We ran DFT (PBEsol) on a (100) slab of tetragonal Hf1 O4 V1 [P-421m] (9.3-Å-thick slab) (remark: doubtful: differences from other cells or methods may come from unequal k-meshes, smearings or other settings) and found that its DOS spin polarization near E_F is 99.92 %.
When a (0001) slab of rhombohedral N2 Ti3 [R-3c] (4.8-Å-thick slab) is calculated with BLYP (remark: doubtful: it includes the strain energy of another functional's geometry), the surface formation energy is 2.27 J/m^2.
When orthorhombic Cl1 Hg1 S2 Sb1 [Pnma] is calculated with DFT (PBE), the formation energy from the elements is -0.34 eV atom⁻¹.
When trigonal Al2 Ga3 In1 N6 [P31m] is calculated with DFT (PBEsol), the bulk modulus K is 183 GPa.
When the (100) surface of Pb6S5Se [C2/m] (19.2 Å film) is calculated with DFT (PBE), the mean NN distance is 2.836 angstrom, the separation of the film's two opposite outermost atomic planes is 17.09 angstrom and the shortest interatomic distance d_min is 2.684 angstrom.
We ran LAK on InGaAl2N4 [Cm] and found that its calculated band gap E_g is 2.72 eV.
We ran DFT-LDA on monoclinic O3 Sn2 Zn1 [C2/m] (remark: doubtful: it includes the strain energy of another functional's geometry) and found that its formation energy from the elements is -1.54 eV atom⁻¹.
We ran DFT (PBEsol) on a (110) slab of half-Heusler MgCuBi (4.5-Å-thick slab) and found that its surface formation energy is 0.70 J/m^2.
When orthorhombic S3 Te1 V1 W1 [Pmn21] is calculated with PET-OMat-S (machine-learned potential) (remark: doubtful: it includes the strain energy of another functional's geometry), the formation energy from the elements is -0.66 eV atom⁻¹.
When a (001) slab of tetragonal lithium indium oxide (7.1-Å-thick slab) is calculated with MACE-MPA-0 (machine-learned potential), the surface formation energy is 0.81 J/m^2.
We ran DFT-LDA on rhombohedral Ag3 Cu4 Pt1 [R3m] and found that its density of states within about 0.2 eV of the Fermi energy is 0.293 states/eV per atom.
We ran DFT (PBE) on wolframite-type scandium niobate [P2/c] and found that its highest phonon frequency at q = 0 for the cell used in the calculation is 788.9 cm⁻¹.